Calculated properties

OH-terminated monoclinic HfO2(-111) (2.3 terminal and 2.3 bridging OH nm⁻²), reaction O-H* + HfCl4 → O-HfCl3* + HCl at a full inhibitor layer of butanethiol (bound by BuSH + OH* → C4H9S* + H2O; 3.8 per nm²), 1.31 nm² cell, gas at 10 Pa by transition-state theory on optB88-vdW//r²SCAN+rVV10 (remark: not checked against measurements; from a constrained structure, not a true saddle; other bonds change too; the true top may be higher; with estimated vibrations) → log10 of the net rate per site in s⁻¹ at 150 °C, ignoring competing reactions -7.7, log10 of the net rate per site in s⁻¹ at 250 °C, ignoring competing reactions -6.5, log10 of the net rate per site in s⁻¹ at 350 °C, ignoring competing reactions -5.7